Simulation summary

Compound; Space group; System; Method; Remark; Result
Mo2C; Pbcn; Mg migration by the interstitial mechanism, axes a < c < b; optB86b-vdW on r2SCAN geometries; not checked against measurements; "migration energy along [001] 0.84 eV; E_m (3D) 1.87 eV; solution energy at the highest saddle point, relative to bulk Mg 6.32 eV"
pristine W(110); -; intact adsorbed NEt3, coverage = 0.88/nm2; r2SCAN on r2SCAN+rVV10 geometries; -; Φ (with adsorbate) 3.46 eV
bare amorphous HfO2; -; "surface O atom (bonded to H and 2 Hf; donating an H bond to O; 0.5 Å below the adsorbate-free surface's top heavy atom) beside reacted acetic acid (split into C2H3O2 (on Hf) and H (on O)), coverage 0.84 per nm²"; r2SCAN+rVV10; "one small patch, and a learned potential made the glass; other products may be lower"; "O–H bond length 1.00 Å; O–Hf bond length 2.14 Å; H-to-acceptor separation in the H bond donated to oxygen 1.63 Å"
(010) facet of beta-phase Ga2O3 hydroxylated to 5.8 terminal and 5.8 bridging OH sites per nm²; -; "band of the antisymmetric Ga-O stretch of OH bonded to two Ga (mixed with the Ga-O stretch of OH bonded to Ga; 8 modes per cell), simulation cell of 1.4 nm²"; r2SCAN+rVV10; -; average length of the bonds undergoing the stretching vibration 1.892 Å
reaction SiH4* → SiH3* + H* on Si-terminated MnP-type RhSi(011) (axes b < a < c) precovered with 4.4 CH2CHCH2 per nm²; -; A = 1.58 nm²; rev-vdW-DF2; "the saddle has no imaginary mode on a rigid slab; the saddle is mainly another motion than the bond's breaking"; "Si-H bond length in the transition state (breaking bond) 1.58 Å; net adsorbate charge at the transition state from Bader analysis 0.02 e; zero-point vibrational energy correction to the forward reaction barrier 0.02 eV"
step CH3CH2OH* → CH3CHOH* + H* on TMM-precovered Ru(0001) (2.9 TMM/nm²); -; 1.02 nm² cell, tmm: trimethylenemethane; r2SCAN+rVV10//rev-vdW-DF2; the same calculation in rev-vdW-DF2 missed its lab check on clean surfaces' barriers; "intrinsic activation energy of the surface step, from the adsorbed reactant 1.13 eV; reverse activation barrier from the separately adsorbed products 0.90 eV; apparent activation barrier, referenced to the gas-phase reactant 0.76 eV"
α-cristobalite SiO2(101) with 4.9 single silanols per nm²; -; band of the bend of OH bonded to Si (one mode per cell) at the reacting site after the step O-HfCl(OH)2* + H2O → O-Hf(OH)3* + HCl (earlier: HfCl4 binds at O-H and loses Cl as HCl, then H2O replaces the grafted group's Cl with OH, releasing HCl (twice)), 1.6 nm² cell; rev-vdW-DF2; "such values missed their lab check in r2SCAN+rVV10; the product may have lower forms"; harmonic frequency ω 1073 1/cm
amorphous InGaZnO_x (In/Ga/Zn molar ratio 4/1/1); -; "In atom (neighbours O at 2.01, 2.12, 2.12, 2.27 and 2.31 Å; nearest metal Zn at 3.01 Å; 2.61 Å from the defect) at an O vacancy (charge +2; the missing O was bonded to 3 In and 1 Ga; nearest metals Ga at 2.3 Å, In at 2.6 Å, In at 2.6 Å, In at 2.6 Å and Zn at 2.7 Å)"; LAK ΔSCF on r2SCAN geometries; "not checked against measurements; a learned potential made the glass; without the cell's charged background, about 0.2 eV higher per unit of positive charge"; In 3d XPS binding energy shift vs. the mean over In atoms in the defect-free film 0.67 eV
(10-10) surface of AlN with one NH2 group bonded to each outermost aluminum and one hydrogen atom to each outermost nitrogen; -; "band of the antisymmetric Hf-N stretch of NH2 bonded to Hf (mixed with the torsion of NH2 bonded to Al; wag of NH2 bonded to Al; one mode per cell) at the reacting site after the step N-H* + N-Hf(NH2)3* → (N)2Hf(NH2)2* + NH3 (earlier: HfCl4 binds at N-H and loses Cl as HCl, then NH3 replaces the grafted group's Cl with NH2, releasing HCl (three times)), simulation cell of 0.9 nm²"; r2SCAN+rVV10; "not checked against measurements; the product may have lower forms"; absolute IR intensity A per cell (E-field perpendicular to the surface) 0.9 km/mol
4H-SiC; -; ruthenium in an interstitial position, spin magnetic moments of 1 and 0 μB in charge states +1 and 0, respectively, metastable in charge state +1; HSE06; one charge is never the lowest (negative U); "(+1/0) donor level above the valence band 1.50 eV; donor ionization energy (+1/0) 1.64 eV"
pristine Pt(111); -; "C atom (in C5MoO5; bonded to O and Mo, and to Pt of the surface; one of 3 alike) of reacted Mo(CO)6 (split into C5MoO5 (on Pt) and CO (on Pt)), coverage = 0.94/nm2"; PBEsol ΔSCF on r2SCAN+rVV10 geometries; "not checked against measurements; other products may be lower"; C 1s core-level shift (work function of the adsorbate-free surface added) with respect to C bound to O and Mo in gaseous molybdenum hexacarbonyl -2.17 eV
amorphous Ga-Zn oxide (Ga:Zn = 1:1); -; "O atom (bonded to 2 Ga and 1 Zn; 2.98 Å from the defect) at an O vacancy (charge 0; the missing O was bonded to 1 Ga and 2 Zn; nearest metals Ga at 1.5 Å, Zn at 1.6 Å, Zn at 1.8 Å, Zn at 2.9 Å and Zn at 3.8 Å)"; LAK on r2SCAN geometries; "such values missed their lab check; a learned potential made the glass"; oxygen-17 quadrupolar coupling C_Q 4.71 MHz